DFT results

Compound  Space group  System  Functional  Remark  Result
Zr$_2$MoSi$_2$  C2/m  -  vdW-DF3-opt1  -  density of states within about 0.2 eV of the Fermi energy 0.524 states/eV per atom
CoNiW2P4  P-3m1  at 1.5 GPa  v2-sregTM  -  density of states within about 0.2 eV of the Fermi energy 0.318 states/eV per atom
AgCu$_7$  P$\bar{6}$m2  3 GPa  PBEsol  -  density of states within about 0.2 eV of the Fermi energy 0.316 states/eV per atom
TiFe$_2$Cd  P4/mmm  -  r2SCAN+rVV10  doubtful  density of states within about 0.2 eV of the Fermi energy 0.891 states/eV per atom; average Fermi velocity 2.835 10⁵ m/s; electron spin polarization in an energy window around E$_F$ -45.72 %; max. atomic spin moment m$_s$ 2.706 μ_B
TiTaSe$_4$  C2/m  same cell size and shape as HfTaSe$_4$  vdW-DF-C09  -  density of states within about 0.2 eV of the Fermi energy 0.566 states/eV per atom
AlRu2MoN4  P3m1  on the lattice of CrRu2MoN4  v2-sregTM  -  density of states within about 0.2 eV of the Fermi energy 0.588 states/eV per atom
PtIr3Ge2  P-6m2  -  r²SCAN  -  density of states within about 0.2 eV of the Fermi energy 0.386 states/eV per atom
CsTaF$_3$  P6$_3$/mmc  -  PBEsol  doubtful: differences from other cells or methods may come from unequal k-meshes, smearings or other settings  density of states within about 0.2 eV of the Fermi energy 0.164 states/eV per atom
SiSe  Cm  same cell size and shape as SiTe  rVV10  -  density of states within about 0.2 eV of the Fermi energy 0.063 states/eV per atom
Y$_2$FeC$_2$  C2/m  -  PBEsol  -  density of states within about 0.2 eV of the Fermi energy 0.605 states/eV per atom; electron spin polarization in an energy window around E$_F$ 10.41 %; max. atomic spin moment m$_s$ 0.650 μ_B
Zr2TiBi  Cmcm  -1.5% uniaxial strain along [001]  WC  -  density of states within about 0.2 eV of the Fermi energy 1.089 states/eV per atom
Sb$_3$Ga$_2$N$_5$  I$\bar{4}$m2  -  PBEsol  -  density of states within about 0.2 eV of the Fermi energy 0.211 states/eV per atom